Within HSE06, a (010)-oriented surface of Cu$_3$POSe$_3$ in #8 (outermost layer Cu, subsurface Se, from the bulk band edges) is found to have an electron affinity χ of 4.44 eV. A (20$\bar{1}$)-oriented surface of FeV$_2$Se$_4$ in #8 (outermost layer Se, subsurface Se and V, from the bulk band edges) was studied in r2SCAN, where its electron affinity χ equals 5.05 eV. A (10$\bar{1}$2)-oriented surface of LaCuZnP$_2$ in #156 (outermost layer P, subsurface LaCu, from the bulk band edges) was studied in HSE06, where its electron affinity χ equals 3.43 eV. Within HSE06, a (11$\bar{1}$)-oriented surface of monoclinic AgSCN (outermost layer S, subsurface AgC, from the bulk band edges) is found to have an electron affinity χ of 2.78 eV.